Crystal & Space group & Method & Result \\
\hline
CdZnSeS & R3m, no. 160 & DFT-r2SCAN & maximum phonon wavenumber 303 cm-1; highest zone-centre LO frequency 303 cm-1; average phonon wavenumber 159 cm-1; Debye temperature Θ$_D$ based on the mean phonon frequency ⟨ω⟩ 305 K; largest phonon band gap 10 cm-1; vibrational zero-point energy 29.5 meV/atom \\
HgBi$_2$ & P$\bar{3}$m1, no. 164 & r2SCAN+rVV10 & maximum phonon wavenumber 115 cm-1; average phonon wavenumber 61 cm-1; Debye temperature Θ$_D$ based on the mean phonon frequency ⟨ω⟩ 117 K; largest phonon band gap 7 cm-1; vibrational zero-point energy 11.4 meV/atom; isochoric specific heat capacity (298 K) 0.120 J/(g K) \\
Mn(NO$_3$)$_2$ & Pa$\bar{3}$, no. 205 & r2SCAN+U & maximum phonon wavenumber 1481 cm-1; average phonon wavenumber 550 cm-1; Debye temperature Θ$_D$ based on the mean phonon frequency ⟨ω⟩ 1056 K; largest phonon band gap 453 cm-1; vibrational zero-point energy 102.4 meV/atom; isochoric specific heat capacity (298 K) 0.781 J/(g K) \\
Mg$_5$Ni$_3$O$_8$ & R$\bar{3}$m, no. 166 & r2SCAN+U & maximum phonon wavenumber 671 cm-1; highest zone-centre LO frequency 662 cm-1; average phonon wavenumber 373 cm-1; Debye temperature Θ$_D$ based on the mean phonon frequency ⟨ω⟩ 716 K; largest phonon band gap 0 cm-1; vibrational zero-point energy 69.5 meV/atom \\